At the SevenNet-l3i5 (machine-learned potential) level, Nb4VRh5 (P4/mmm, #123) shows a formation energy per atom of -0.4 eV atom⁻¹.
At the PET-MAD-S 1.6 (machine-learned potential) level, Cd2Hg2SeTe3 (R-3m) shows a mean atomic volume of 27 A^3/atom.
At the DFT-LDA level, ordered PdSe0.5S1.5 (P21, #4) (-1.6% biaxial strain parallel to (001)) (remark: doubtful: the gap is so narrow that the bands may be crossed or inverted) shows a computed bandgap energy of 0.1 eV.
According to HSE06 hybrid DFT, Cd2FeHgTe4 (Pmm2, #25) has a largest local magnetic moment (spin contribution) of 3.632 μ_B.